Within DFT (PBEsol), C substituting for B (6-fold site) in TaFeB (P31m) (1 in 9) (remark: doubtful) is found to have a total magnetic moment per cell of 0.013 μ_B.